Computed values

adsorbed OH on the rhodium (211) surface already bearing 1.7 methylcyclopentadienyl groups per square nanometer, 1.78 nm² of surface per periodic cell; r²SCAN+rVV10//rev-vdW-DF2 (remark: the same calculation in rev-vdW-DF2 missed its lab check on clean surfaces; the layer has a lower arrangement that the search missed; the slab's lower magnetic state isn't used; the clean surface's cell may differ in width); change in adsorption energy from the clean surface (positive if weaker) -0.04 eV
SiHCl3 on silicon-terminated tetragonal MoSi2(112) with a pre-existing C6H6 coverage of 1.8 per nm², 1.65 nm² of surface per periodic cell; r²SCAN+rVV10//rev-vdW-DF2 (remark: the same calculation in rev-vdW-DF2 missed its lab check on clean surfaces; the clean surface's cell may differ in width); change in adsorption energy from the clean surface (positive if weaker) -0.19 eV
CH3 adsorbate on RuAl(100) (Al termination) precovered with acetylacetonate at 2.5 nm⁻², 1.61 nm² cell, acac: acetylacetonate; rev-vdW-DF2 (remark: this method missed its lab check on clean surfaces; the clean surface's cell may differ in width); change in adsorption energy from the clean surface (positive if weaker) 0.04 eV
OOH adsorbed on Ru(0001) precovered with 11.8 O per nm², 1.02 nm² cell; r²SCAN+rVV10//rev-vdW-DF2 (remark: the same calculation in rev-vdW-DF2 missed its lab check on clean surfaces; an adsorbed state may be short-lived; a bond is so stretched that an adsorbate may be little more than its pieces; includes a transfer of charge that depends on the cell, and is probably overstated); change in adsorption energy from the clean surface (positive if weaker) 0.59 eV
SiCl4 adsorbed on Si-terminated CoSi2(111) precovered with 5.4 Co per nm², 1.12 nm² cell; r²SCAN+rVV10//rev-vdW-DF2 (remark: the same calculation in rev-vdW-DF2 missed its lab check on clean surfaces; may include the slab's own magnetism; it binds differently on the clean surface); change in adsorption energy from the clean surface (positive if weaker) -0.55 eV
adsorbed MoO2Br2 on Si-terminated Mo3Si(110) carrying 7.4 pre-adsorbed Cl per nm², 1.35 nm² of surface per periodic cell; r²SCAN+rVV10//rev-vdW-DF2 (remark: the same calculation in rev-vdW-DF2 missed its lab check on clean surfaces; the layer rearranges into a higher form than its reference, and a lower one may exist; it may split as it lands; it binds differently on the clean surface); change in adsorption energy from the clean surface (positive if weaker) 2.13 eV
CH3OH adsorbed on Mo(110) precovered with 4.5 N(CH3)2 per nm², 1.12 nm² cell; r²SCAN+rVV10//rev-vdW-DF2 (remark: the same calculation in rev-vdW-DF2 missed its lab check on clean surfaces; it binds differently on the clean surface); change in adsorption energy from the clean surface (positive if weaker) 0.59 eV
SiH2Cl2 adsorbed on Ru/Si-terminated CsCl-type RuSi(110) precovered with 16.5 Ru per nm², 0.97 nm² of surface per periodic cell; r²SCAN+rVV10//rev-vdW-DF2 (remark: the same calculation in rev-vdW-DF2 missed its lab check on clean surfaces; the program warned about an electronic state; an adsorbed state may be short-lived; it may split as it lands; it binds differently on the clean surface); change in adsorption energy from the clean surface (positive if weaker) 0.72 eV
SiCl4 adsorbed on Ni/Si-terminated NiSi(111) precovered with 1.9 Me-amd per nm², 1.54 nm² cell, Me-amd: N,N'-dimethylacetamidinate; RPBE//rev-vdW-DF2 (remark: the same calculation in rev-vdW-DF2 missed its lab check on clean surfaces; the search may have missed a lower arrangement of the layer; the clean surface's cell may differ in width); change in adsorption energy from the clean surface (positive if weaker) 0.25 eV
atomic O adsorbed on Ir(111) precovered with 1.2 (Cp) per nm², 1.61 nm² cell; RPBE//rev-vdW-DF2 (remark: the same calculation in rev-vdW-DF2 missed its lab check on clean surfaces; the clean surface's cell may differ in width); change in adsorption energy from the clean surface (positive if weaker) 0.04 eV
Ni(CO)4 adsorbed on Ni-terminated δ-Ni2Si(100) (axes b < a < c) precovered with 3.8 CO per nm², 1.05 nm² cell; r²SCAN+rVV10//rev-vdW-DF2 (remark: the same calculation in rev-vdW-DF2 missed its lab check on clean surfaces; the layer rearranges into a higher form than its reference, and a lower one may exist; it may split as it lands; an adsorbed state may be short-lived); change in adsorption energy from the clean surface (positive if weaker) 0.36 eV
Al(CH3)2Cl adsorbed on Al/Co-terminated CoAl(110) precovered with 3.3 CH2CHCH2 per nm², 0.91 nm² cell; RPBE//rev-vdW-DF2 (remark: the same calculation in rev-vdW-DF2 missed its lab check on clean surfaces; an adsorbed state may be short-lived; it may split as it lands); change in adsorption energy from the clean surface (positive if weaker) 0.76 eV
Si2H6* on Si-terminated C54-TiSi2(111) precovered by F* at 15.4 nm⁻², 1.36 nm² of surface per periodic cell; rev-vdW-DF2 (remark: this method missed its lab check on clean surfaces; the surface itself rearranges; the layer rearranges into a lower form than its reference; it may split as it lands; an adsorbed state may be short-lived; the layer has a lower arrangement that the search missed; may include a further rebuilding of the surface; it binds differently on the clean surface); change in adsorption energy from the clean surface (positive if weaker) 0.27 eV
adsorbed Si2H6 on Si-terminated TaSi2(10-12) carrying 9.2 pre-adsorbed Cl per nm², 1.53 nm² of surface per periodic cell; RPBE//rev-vdW-DF2 (remark: the same calculation in rev-vdW-DF2 missed its lab check on clean surfaces; the surface itself rearranges; the layer rearranges into a lower form than its reference; it may split as it lands; an adsorbate has partly split; may include a further rebuilding of the surface; the layer is metastable; it binds differently on the clean surface); change in adsorption energy from the clean surface (positive if weaker) 0.62 eV
SiH3CH3 adsorbed on silicon-terminated PtSi(011) (lattice axes b < a < c) with a precoverage of 5.1 F per nm², 1.58 nm² of surface per periodic cell; r²SCAN+rVV10//rev-vdW-DF2 (remark: the same calculation in rev-vdW-DF2 missed its lab check on clean surfaces; it may split as it lands; it binds differently on the clean surface); change in adsorption energy from the clean surface (positive if weaker) -0.15 eV
Al(CH3)2Cl adsorbed on Al-terminated θ-CuAl2(001) precovered with 2.2 dmap per nm², 1.83 nm² cell, dmap: 1-dimethylamino-2-propoxide; optB88-vdW//rev-vdW-DF2 (remark: the same calculation in rev-vdW-DF2 missed its lab check on clean surfaces; the surface itself rearranges; the clean surface's cell may differ in width; it binds differently on the clean surface); change in adsorption energy from the clean surface (positive if weaker) -0.10 eV
SiHI2 adsorbed on silicon-terminated IrSi(011) (lattice axes b < a < c) with a precoverage of 8.9 Cl per nm², 1.57 nm² of surface per periodic cell; RPBE//rev-vdW-DF2 (remark: the same calculation in rev-vdW-DF2 missed its lab check on clean surfaces; an adsorbed state may be short-lived); change in adsorption energy from the clean surface (positive if weaker) 2.08 eV
SiCl4_ad on the CoSi(100) facet terminated by both Co and Si and already bearing CH2CHCH2 at a surface density of 3.4 nm⁻², 1.17 nm² of surface per periodic cell; RPBE//rev-vdW-DF2 (remark: the same calculation in rev-vdW-DF2 missed its lab check on clean surfaces; it binds differently on the clean surface); change in adsorption energy from the clean surface (positive if weaker) 0.09 eV
SiH3CH3 adsorbed on Si-terminated MnP-type RhSi(011) (axes b < a < c) precovered with 4.4 PF3 per nm², 1.58 nm² cell; RPBE//rev-vdW-DF2 (remark: the same calculation in rev-vdW-DF2 missed its lab check on clean surfaces; it binds differently on the clean surface); change in adsorption energy from the clean surface (positive if weaker) -0.01 eV
adsorbed SiCl3OH on tetragonal WSi2(112) (Si termination, 12.9 O/nm² preadsorbed), 1.24 nm² of surface per periodic cell; optB88-vdW//rev-vdW-DF2 (remark: the same calculation in rev-vdW-DF2 missed its lab check on clean surfaces; the surface itself rearranges; it may split as it lands; may include a further rebuilding of the surface; it binds differently on the clean surface); change in adsorption energy from the clean surface (positive if weaker) -0.63 eV
adsorbed Al(C2H5)3 on the Al-terminated γ-phase TiAl(110) slab with a preadsorbed Cl coverage of 8.8 nm⁻², 1.37 nm² of surface per periodic cell; rev-vdW-DF2 (remark: this method missed its lab check on clean surfaces; the surface itself rearranges; the layer rearranges into a lower form than its reference; an adsorbed state may be short-lived; it may split as it lands; the search may have missed a lower arrangement of the layer; may include a further rebuilding of the surface; the layer is metastable; it binds differently on the clean surface); change in adsorption energy from the clean surface (positive if weaker) 0.49 eV
H2* on Al/Sc-terminated Al3Sc(111) precovered with 6.0 I*/nm², 1.16 nm² of surface per periodic cell; rev-vdW-DF2 (remark: this method missed its lab check on clean surfaces; it binds differently on the clean surface); change in adsorption energy from the clean surface (positive if weaker) 0.23 eV
Ni(CH2CHCH2)Cp adsorbed on Si-terminated NiSi2(111) precovered with 15.6 Ni per nm², 1.15 nm² cell; RPBE//rev-vdW-DF2 (remark: the same calculation in rev-vdW-DF2 missed its lab check on clean surfaces; it binds differently on the clean surface); change in adsorption energy from the clean surface (positive if weaker) 0.11 eV